Calculated properties

Q: What does r²SCAN+rVV10 give for the ligand transfer F* + CH3OH → OCH3* + HF, which hands OCH3 to a top Si atom (originally bonded to 3 O and 1 F) on α-cristobalite SiO2(101) with 4.9 F per nm² (1.63 nm² cell) (remark: not checked against measurements)?
A: The adsorption energy E<sub>ads</sub> prior to reaction, with negative values for exothermic adsorption is -0.44 eV, the overall reaction energy, separated reactants to separated products is 0.28 eV, the ΔE from separated reactants to adsorbed products, prior to desorption is -0.06 eV and the desorption energy of the product molecule is 0.34 eV.